Ga8P3NAs4 in R3m, -0.75% biaxial strain in the (0001) plane by HSE06 hybrid DFT => computed band gap 0.00 eV
CsRbBiTlCl6 in F-43m by DFT (PBEsol) => conduction-band effective mass 0.26 m0
ilmenite-type MgSnO3 in R-3, +1.5% axial strain in the [0001] direction by DFT (PBEsol) => elastic strain energy 1.401 meV atom⁻¹, σ (uniaxial, tension positive) 2.924 GPa
monoclinic ordered Ge0.5Si0.5O2 in P2 by PET-MAD-S 1.6 (machine-learned potential) => volume per atom 13.2 Å³/atom
C15 ZrMn2 in Fd-3m by DFT (PBEsol) => lowest Γ-point phonon frequency excluding acoustic modes (imaginary reported as negative) 140.1 cm-1
Ti3VO6 in Pm by PET-OMat-S (machine-learned potential) (remark: doubtful: it relaxed to a cell whose proportions differ from the given one's by over 8%; without LO-TO splitting) => highest optical phonon frequency at Γ 603 cm-1
hexagonal CoCu in P-6m2, +1% axial strain in the [11-20] direction by DFT (PBEsol) => magnetic moment per atom 0.77 Bohr magnetons per atom
ordered ZrS1.5Se0.5, two-dimensional (2D) nanosheet, under an in-plane biaxial strain of +1.6% by r2SCAN meta-GGA => mean nearest-neighbour distance 2.576 Å, height difference Δz between the highest and lowest atoms 3.205 Å, minimum distance from Se to its nearest neighbors 2.684 Å, largest Se–ligand distance in the first coordination shell 2.770 Å
wurtzite InN in P63mc, -3.6% biaxial strain in the (11-20) plane by GFN1-xTB (tight binding) => lowest Γ-point phonon frequency excluding acoustic modes (imaginary reported as negative) 64.38 cm-1
cubic LaAlO3 in Pm-3m, -2% uniaxial strain along [110] by PBE+D4 (remark: doubtful) => m_h* (harmonic average over directions) 0.864 m0
rhombohedral InAlO3 in R3c, (0001) plane strained biaxially by +1% by PBE0@PBE => computed band gap 4.42 eV
wurtzite CdSe in P6_3mc by DFT (PBE) => polycrystalline shear modulus in the Voigt-Reuss-Hill approximation 14.73 GPa, Young's modulus (Voigt–Reuss–Hill average) 39.85 GPa, second-order elastic constant C11 65.92 GPa, second-order elastic constant C12 37.71 GPa, second-order elastic constant C13 31.16 GPa [expt.: shear modulus = 15.3 GPa, Young's modulus = 50 GPa, C11 = 70.46 GPa (hexagonal, single crystal, 298 K), C12 = 45.16 GPa (hexagonal, single crystal, 298 K), C13 = 39.3 GPa (single crystal, 298 K)]
monoclinic Co3Bi2S2 in C2/m by DFT (PBE) => E_f -0.24 eV atom⁻¹
Cr2FeRuN in P4/mmm, +1% biaxial strain in the (110) plane by optB88-vdW => electronic density of states near the Fermi level (within about 0.2 eV) 1.231 states/eV per atom
tetragonal Cu2ZnGeTe4 in I-42m by PET-OMat-S (machine-learned potential) => volume per atom 28.0 Å³/atom
rhombohedral FeBSe3 in R-3c by DFT (PBE) (remark: doubtful) => E_f 0.00 eV atom⁻¹
trigonal BeCdNCl in P3m1 by GW (G₀W₀@PBE) => computed direct band gap 1.230 eV
WC-type NbN in P-6m2 by DFT (PBEsol) (remark: without LO-TO splitting) => highest optical phonon frequency at Γ 550 cm-1
B2 MgAg in Pm-3m, +0.75% biaxial strain in the (111) plane by DFT (PBEsol) => lowest Γ-point phonon frequency excluding acoustic modes (imaginary reported as negative) 201.6 cm-1
TaMoCo2 in Cmmm by DFT (PBEsol) (remark: without LO-TO splitting) => highest optical phonon frequency at Γ 265 cm-1
tetragonal Sc2InN3 in I4/mmm, -2.25% axial strain in the [001] direction by HSE06 hybrid DFT => computed band gap 1.66 eV
trigonal HfSiC2 in P3m1 by PBE0 => computed band gap 2.16 eV
CsCdI2Br in Pmmm by DFT (PBEsol) => cell length a 4.335 Å, b lattice parameter 5.461 Å, lattice parameter c 7.957 Å, mass density 5.104 g cm⁻³, mean nearest-neighbour distance 3.083 Å, minimum distance from Cs to its nearest neighbors 3.978 Å
NaAg2SbS4 in I-42m by PET-OMAD-S (machine-learned potential) => E_f -0.33 eV atom⁻¹
trigonal TaSi3C4 in P3m1, +1.6% strain along [0001], no Poisson relaxation by GFN1-xTB (tight binding) => electronic density of states near the Fermi level (within about 0.2 eV) 0.463 states/eV per atom, elastic strain energy 3.392 meV atom⁻¹, σ (uniaxial, tension positive) 5.538 GPa
rhombohedral K4AlTaCl12 in R-3m, (10-10) plane strained biaxially by +2.4% by LAK => computed direct band gap 1.807 eV
Ir2Ni6TiSi3 in Pm by DFT-LDA => electronic density of states near the Fermi level (within about 0.4 eV) 0.473 states/eV per atom
tetragonal Sr2RuSnO6 in I4/m, -0.8% axial strain in the [001] direction by SevenNet-0 (machine-learned potential) => volume per atom 13.2 Å³/atom
rhombohedral BiAlO3 in R3c, (0001) plane strained biaxially by -1% by MACE-MPA-0 (machine-learned potential) => elastic strain energy 2.742 meV atom⁻¹, average in-plane normal stress (+ tensile, − compressive) -3.864 GPa
ordered SnS0.5Se1.5, two-dimensional (2D) nanosheet by PBE0@PBE => conduction band minimum below the vacuum level 4.84 eV
tetragonal Sr2RuTaO6 in P4/mmm, (001) plane strained biaxially by -0.8% by r2SCAN meta-GGA => magnetic moment per atom 0.11 Bohr magnetons per atom
cubic BaTiO3 in Pm-3m by DFT (PBEsol) => bulk modulus 178 GPa [expt.: bulk modulus = 200 GPa (cubic perovskite)]